formula & case & functional & remark & ΔE$_b$ for h⁺ capture (Marcus), initial charge state +1 [eV] \\
\hline
monoclinic Ga$_2$O$_3$ & (Hf$_{Ga}$–V$_{Ga}$) defect complex, Ga sites: CN = 4 to O, d$_{avg}$ = 1.84 Å, and CN = 4 to O, d$_{avg}$ = 1.84 Å, M = 2 μB (q = +2), 1 μB (q = +1) & HSE06 & one charge is never the lowest (negative U); the pair isn't bound at some charges; the carrier changes its orbital on the way; one vibration describes it poorly; the host also self-traps holes; such barriers missed their lab check, and real ones can be far lower & 0.07 \\